PBE0-D3(BJ)/SMD//B3LYP-D4 with no outer waters gives the reaction [Zn(H2O)6]²⁺ + C3H6NO2⁻ ⇌ [Zn(C3H6NO2)(H2O)4]⁺ + 2 H2O in aqueous solution (ligand, in any protonation state: L-alaninate) (remark: the same calculation in ωB97M-V/SMD missed its lab check; the method's mean absolute error on like measurements is 8.8 log units) a log K for binding at 25 °C of 13.6.

r2SCAN-D4/SMD//B3LYP-D4 with 12 explicit outer waters predicts that the aqueous equilibrium [Ce(H2O)8]³⁺ + NH3 ⇌ [Ce(NH3)(H2O)8]³⁺ (remark: the same calculation in ωB97M-V/SMD missed its lab check; the method's mean absolute error on like measurements is 1.9 log units; Ce's f orbital was held fixed, which can move it by several kJ/mol) has a log K for binding at 25 °C of 3.1.

PBE0-D3(BJ)/SMD//B3LYP-D4 with no outer waters gives the aqueous equilibrium [Ag(CN)2]⁻ + CN⁻ ⇌ [Ag(CN)3]²⁻ (ligand, in any protonation state: cyanide) (remark: the same calculation in ωB97M-V/SMD missed its lab check; the method's mean absolute error on like measurements is 8.8 log units) a log K for binding at 25 °C of 1.3.

ωB97M-V/SMD//B3LYP-D4 with 12 explicit outer waters predicts that the reaction of [Fe(H2O)6]³⁺ with C3H3N2⁻ in water to give [Fe(C3H4N2)(OH)(H2O)4]²⁺ and H2O (ligand, in any protonation state: imidazole) (remark: this method missed its lab check; the method's mean absolute error on like measurements is 1.8 log units; a structure keeps a stray imaginary mode) has a log K for binding at 25 °C of 17.7 and a standard-state reaction Gibbs free energy (25 °C) of -101.2 kJ mol⁻¹.

r2SCAN-D4/SMD//B3LYP-D4 with 12 explicit outer waters gives the aqueous-phase conversion of [In(C2H8N2)(H2O)4]³⁺ to [In(C2H8N2)2(H2O)2]³⁺ by uptake of neutral C2H8N2 and loss of 2 H2O (ligand, in any protonation state: ethylenediamine) (remark: the same calculation in ωB97M-V/SMD missed its lab check; the method's mean absolute error on like measurements is 1.9 log units; a structure keeps a stray imaginary mode) a log K for binding at 25 °C of 9.1.

r2SCAN-D4/SMD//B3LYP-D4 with 12 explicit outer waters predicts that the conversion of aqueous [Fe(H2O)6]²⁺ to [Fe(C3H4N2)(OH)(H2O)4]⁺ by uptake of C3H3N2⁻ and loss of H2O (ligand, in any protonation state: pyrazole) (remark: the same calculation in ωB97M-V/SMD missed its lab check; the method's mean absolute error on like measurements is 1.9 log units) has a log K for binding at 25 °C of 10.2.

ωB97M-V/SMD//B3LYP-D4 with no outer waters predicts that the binding of C2O4²⁻ to [Cu(C2O4)(H2O)4] in water to give [Cu(C2O4)2(H2O)]²⁻ and 3 H2O (ligand, in any protonation state: oxalate) (remark: this method missed its lab check; the method's mean absolute error on like measurements is 8.1 log units) has a log K for binding at 25 °C of 14.2 and a standard-state reaction Gibbs free energy (25 °C) of -81.3 kJ mol⁻¹.

ωB97M-V/SMD//B3LYP-D4 with 12 explicit outer waters plus a DLPNO-CCSD(T) correction found without them predicts that the aqueous equilibrium [Ga(H2O)6]³⁺ + H2PO4⁻ ⇌ [Ga(H2PO4)(H2O)5]²⁺ + H2O (ligand, in any protonation state: phosphate) (remark: the same calculation in ωB97M-V/SMD missed its lab check; the method's mean absolute error on like measurements is 2.3 log units) has a log K for binding at 25 °C of 3.7.

PBE0-D3(BJ)/SMD//B3LYP-D4 with no outer waters gives the conversion of aqueous [Mn(H2O)6]²⁺ to [Mn(H2PO4)(H2O)5]⁺ by uptake of H2PO4⁻ and loss of H2O (ligand, in any protonation state: phosphate) (remark: the same calculation in ωB97M-V/SMD missed its lab check; the method's mean absolute error on like measurements is 8.8 log units) a log K for binding at 25 °C of 5.8.

ωB97M-V/SMD//B3LYP-D4 with 12 explicit outer waters gives I⁻ binding to [In(H2O)6]³⁺ in water to give [InI(H2O)5]²⁺ and H2O (remark: this method missed its lab check; the method's mean absolute error on like measurements is 1.8 log units) a log K for binding at 25 °C of 2.4 and a standard-state reaction Gibbs free energy (25 °C) of -13.7 kJ mol⁻¹.

ωB97M-V/SMD//B3LYP-D4 with 12 explicit outer waters plus a DLPNO-CCSD(T) correction found without them gives the aqueous equilibrium [Ga(C2H3O2)(H2O)5]²⁺ + C2H3O2⁻ ⇌ [Ga(C2H3O2)2(H2O)4]⁺ + H2O (ligand, in any protonation state: acetate) (remark: the same calculation in ωB97M-V/SMD missed its lab check; the method's mean absolute error on like measurements is 2.3 log units; a structure keeps a stray imaginary mode) a log K for binding at 25 °C of 4.2.

PBE0-D3(BJ)/SMD//B3LYP-D4 with no outer waters predicts that the conversion of aqueous [Fe(H2O)6]²⁺ to [Fe(C2H3O2)(H2O)5]⁺ by uptake of C2H3O2⁻ and loss of H2O (ligand, in any protonation state: acetate) (remark: the same calculation in ωB97M-V/SMD missed its lab check; the method's mean absolute error on like measurements is 8.8 log units) has a log K for binding at 25 °C of 7.5.

PBE0-D3(BJ)/SMD//B3LYP-D4 with no outer waters gives the aqueous equilibrium [Cu(C3H2O4)(H2O)3] + C3H2O4²⁻ ⇌ [Cu(C3H2O4)2(H2O)]²⁻ + 2 H2O (ligand, in any protonation state: malonate) (remark: the same calculation in ωB97M-V/SMD missed its lab check; the method's mean absolute error on like measurements is 8.8 log units) a log K for binding at 25 °C of 12.6.

LC-ωPBE-D3(BJ)/SMD//B3LYP-D4 with no outer waters gives the aqueous equilibrium [CdF3(H2O)2]⁻ + F⁻ ⇌ [CdF4]²⁻ + 2 H2O (remark: the same calculation in ωB97M-V/SMD missed its lab check; the method's mean absolute error on like measurements is 8.8 log units) a log K for binding at 25 °C of 8.7.

ωB97M-V/C-PCM//B3LYP-D4 with no outer waters gives the aqueous-phase conversion of [La(H2O)9]³⁺ to [La(NO3)(H2O)7]²⁺ by uptake of NO3⁻ and loss of 2 H2O (ligand, in any protonation state: nitrate) (remark: the same calculation in ωB97M-V/SMD missed its lab check) a log K for binding at 25 °C of -2.5.

PBE0-D3(BJ)/SMD//B3LYP-D4 with 12 explicit outer waters gives F⁻ binding to [Fe(H2O)6]³⁺ in water to give [FeF(H2O)5]²⁺ and H2O (remark: the same calculation in ωB97M-V/SMD missed its lab check; the method's mean absolute error on like measurements is 2.2 log units) a log K for binding at 25 °C of 3.1.

ωB97M-V/SMD//B3LYP-D4 with no outer waters predicts that the aqueous-phase conversion of [Co(H2O)6]³⁺ to [Co(C5H7O2)(H2O)4]²⁺ by uptake of C5H7O2⁻ and loss of 2 H2O (ligand, in any protonation state: acetylacetonate) (remark: this method missed its lab check; the method's mean absolute error on like measurements is 8.1 log units; a ligand is largely a radical, so the oxidation state is only formal) has a log K for binding at 25 °C of 35.9 and a standard-state reaction Gibbs free energy (25 °C) of -205.0 kJ mol⁻¹.

r2SCAN-D4/SMD//B3LYP-D4 with 12 explicit outer waters gives the ligand exchange [Cd(H2O)7]²⁺ + C2H6O7P2²⁻ ⇄ [Cd(C2H6O7P2)(H2O)4]⁰ + 3 H2O in aqueous medium (ligand, in any protonation state: 1-hydroxyethane-1,1-diphosphonate) (remark: the same calculation in ωB97M-V/SMD missed its lab check; the method's mean absolute error on like measurements is 1.9 log units) a log K for binding at 25 °C of 8.8.

PBE0-D3(BJ)/SMD//B3LYP-D4 with no outer waters predicts that the aqueous equilibrium [Co(H2O)6]³⁺ + NO3⁻ ⇌ [Co(NO3)(H2O)5]²⁺ + H2O (ligand, in any protonation state: nitrate) (remark: the same calculation in ωB97M-V/SMD missed its lab check; the method's mean absolute error on like measurements is 8.8 log units) has a log K for binding at 25 °C of 6.1.

ωB97M-V/SMD//B3LYP-D4 with no outer waters gives the complex formation equilibrium C3H4N2 + [Zn(H2O)6]²⁺ ⇌ [Zn(C3H4N2)(H2O)5]²⁺ + H2O in aqueous medium (ligand, in any protonation state: imidazole) (remark: this method missed its lab check; the method's mean absolute error on like measurements is 8.1 log units) a log K for binding at 25 °C of 2.8 and a standard-state reaction Gibbs free energy (25 °C) of -16.1 kJ mol⁻¹.

PBE0-D3(BJ)/SMD//B3LYP-D4 with no outer waters predicts that the aqueous equilibrium [Sc(H2O)7]³⁺ + HO2⁻ ⇌ [Sc(HO2)(H2O)5]²⁺ + 2 H2O (ligand, in any protonation state: peroxide) (remark: the same calculation in ωB97M-V/SMD missed its lab check; the method's mean absolute error on like measurements is 8.8 log units) has a log K for binding at 25 °C of 24.6.

PBE0-D3(BJ)/SMD//B3LYP-D4 with no outer waters gives the aqueous complexation reaction [Cr(H2O)6]3+ + C3H4N2 = [Cr(C3H4N2)(H2O)5]3+ + H2O (ligand, in any protonation state: pyrazole) (remark: the same calculation in ωB97M-V/SMD missed its lab check; the method's mean absolute error on like measurements is 8.8 log units) a log K for binding at 25 °C of 5.0.

r2SCAN-D4/SMD//B3LYP-D4 with no outer waters gives [Ru(H2O)6]³⁺(aq) + C4H4O4²⁻(aq) ⇌ [Ru(C4H5O4)(OH)(H2O)4]⁺(aq) + H2O (ligand, in any protonation state: succinate) (remark: the same calculation in ωB97M-V/SMD missed its lab check; the method's mean absolute error on like measurements is 8.8 log units) a log K for binding at 25 °C of 30.1.

PBE0-D3(BJ)/SMD//B3LYP-D4 with 12 explicit outer waters gives the stepwise complex formation [NiCl3(H2O)3]⁻ + Cl⁻ ⇌ [NiCl4(H2O)2]²⁻ + H2O in water (remark: the same calculation in ωB97M-V/SMD missed its lab check; the method's mean absolute error on like measurements is 2.2 log units; a species may have a lower form) a log K for binding at 25 °C of -3.1.

r2SCAN-D4/SMD//B3LYP-D4 with 12 explicit outer waters predicts that the displacement of 2 H2O from [Cu(C2H7NO)(H2O)4]²⁺(aq) by C2H7NO(aq) to form [Cu(C2H7NO)2(H2O)2]²⁺(aq) (ligand, in any protonation state: ethanolamine) (remark: the same calculation in ωB97M-V/SMD missed its lab check; the method's mean absolute error on like measurements is 1.9 log units) has a log K for binding at 25 °C of 6.1.

ωB97M-V/SMD//B3LYP-D4 with 12 explicit outer waters predicts that the reaction of [Fe(H2O)6]³⁺ with C3H6NO2⁻ in water to give [Fe(C3H7NO2)(OH)(H2O)4]²⁺ and H2O (ligand, in any protonation state: L-alaninate) (remark: this method missed its lab check; the method's mean absolute error on like measurements is 1.8 log units) has a log K for binding at 25 °C of 8.8 and a standard-state reaction Gibbs free energy (25 °C) of -50.3 kJ mol⁻¹.

LC-ωPBE-D3(BJ)/SMD//B3LYP-D4 with no outer waters gives the reaction of [Ga(H2O)6]³⁺ with C2H2N3⁻ in water to give [Ga(C2H3N3)(OH)(H2O)4]²⁺ and H2O (ligand, in any protonation state: 1,2,4-triazole) (remark: the same calculation in ωB97M-V/SMD missed its lab check; the method's mean absolute error on like measurements is 8.8 log units) a log K for binding at 25 °C of 21.5.

ωB97M-V/SMD//B3LYP-D4 with no outer waters gives the formation of [Sn(NH3)3(H2O)2]²⁺ from [Sn(NH3)2(H2O)2]²⁺ and NH3 in water (remark: this method missed its lab check; the method's mean absolute error on like measurements is 8.1 log units) a log K for binding at 25 °C of 3.3 and a standard-state reaction Gibbs free energy (25 °C) of -18.9 kJ mol⁻¹.

ωB97M-V/SMD//B3LYP-D4 with no outer waters predicts that the aqueous complexation reaction [Ir(H2O)6]3+ + NH2OH = [Ir(NH2OH)(H2O)5]3+ + H2O (ligand, in any protonation state: hydroxylamine) (remark: this method missed its lab check; the method's mean absolute error on like measurements is 8.1 log units) has a log K for binding at 25 °C of 12.2 and a standard-state reaction Gibbs free energy (25 °C) of -69.9 kJ mol⁻¹.

r2SCAN-D4/SMD//B3LYP-D4 with no outer waters gives the aqueous equilibrium [Cu(H2O)4]⁺ + C6H15NO3 ⇌ [Cu(C6H15NO3)(H2O)]⁺ + 3 H2O (ligand, in any protonation state: triethanolamine) (remark: the same calculation in ωB97M-V/SMD missed its lab check; the method's mean absolute error on like measurements is 8.8 log units) a log K for binding at 25 °C of 8.6.

ωB97M-V/SMD//B3LYP-D4 with no outer waters gives the formation of [Ga(C6H4O2)2(H2O)]⁻ from [Ga(C6H4O2)(H2O)4]⁺ and C6H4O2²⁻ in aqueous solution with release of 3 H2O (ligand, in any protonation state: catecholate) (remark: this method missed its lab check; the method's mean absolute error on like measurements is 8.1 log units) a log K for binding at 25 °C of 34.8 and a standard-state reaction Gibbs free energy (25 °C) of -198.7 kJ mol⁻¹.

r2SCAN-D4/SMD//B3LYP-D4 with 12 explicit outer waters gives the aqueous equilibrium [Cu(C3H2O4)(H2O)2]⁻ + C3H2O4²⁻ ⇌ [Cu(C3H2O4)2(H2O)]³⁻ + H2O (ligand, in any protonation state: malonate) (remark: the same calculation in ωB97M-V/SMD missed its lab check; the method's mean absolute error on like measurements is 1.9 log units) a log K for binding at 25 °C of -3.0.